We ran ωB97M-V/SMD//B3LYP-D4 on the aqueous cleavage of the Hf-O bond of Hf(OH)3-OSi(OH)3 (a cluster model of a silicate of Hf) by acid hydrolysis with H3O⁺ (1 M etchant, +3 explicit H2O, hydrolytic cleavage) (remark: this method missed its lab check; the metal has fewer neighbors than in many solids, so may react far more easily than its film; the metal may hold too few waters; ωB97M-V's barriers on metals are below measured ones; forms with a further bridge, which can be much lower, were left out) and found that its overall free-energy barrier ΔG‡ (25 °C, largest climb from the reactants or any earlier minimum) is 66.5 kJ mol⁻¹ and its log10 of the pseudo-first-order Eyring rate constant per bond in s⁻¹ at 25 °C and 1 mol/L etchant is 1.2. We ran scalar-relativistic ωB97M-V on an isolated neutral F–Zn atom pair (energies in the center-of-mass system, classical scattering by the repulsive branch of the lowest state identified) (remark: not checked against measurements) and found that its diffusion cross-section Q⁽¹⁾ at E = 100 eV is 2.44 Å², its diffusion cross-section Q⁽¹⁾ at E = 300 eV is 1.40 Å², its diffusion cross-section Q⁽¹⁾ at E = 1000 eV is 0.665 Å² and its diffusion cross-section Q⁽¹⁾ at E = 3000 eV is 0.306 Å². We ran ωB97X-D3(BJ) on gaseous Zr(NHMe)(OMe)3⁻ (doublet, anion of: trimethoxo(methylamido)zirconium) (remark: the ion is at best metastable) and found that its minimum Hirshfeld α − β electron population of a single OMe ligand is 0.03 and its maximum Hirshfeld spin population on a single methoxide ligand is 0.07. When an In atom (neighbours O at 2.09, 2.10, 2.15, 2.29, 2.29 and 2.43 Å; nearest metal Zn at 2.98 Å; 4.87 Å from the defect) at an O vacancy holding one H (charge 0; as H on metal; the missing O was bonded to 2 Ga and 1 Zn; nearest metals Ga at 1.8 Å, Ga at 2.0 Å, Zn at 2.3 Å, In at 3.4 Å and In at 3.9 Å) in low-density amorphous structure of InGaZnO₄ at 5.24 grams per cubic centimetre is calculated with r²SCAN (remark: not checked against measurements; a learned potential made the glass; it may ionize in a larger cell; this method's Ga and In couplings were 30 to 70% too small in two measured radicals; the isotropic part lacks core polarization; this form is never the stable one in HSE06), the a_iso(¹¹⁵In) is 120 MHz, the ¹¹⁵In hyperfine coupling tensor principal component (smallest in magnitude) is 117 MHz, the ¹¹⁵In A-tensor principal value (middle by absolute value) is 117 MHz and the principal hyperfine parameter A_ii of ¹¹⁵In (largest in magnitude) is 124 MHz.